Q: What does DFT (PBEsol) give for a dilute V solute in HfGe (Pnma)?
A: The heat of solution of V is 0.40 eV, the heat of solution of V at saturation is 1.19 eV and the change of volume by one atom of V is -6.2 Å³.

Q: What does DFT (r2SCAN) give for chalcopyrite MgSnAs₂?
A: The electronic permittivity by r2SCAN is 9.64.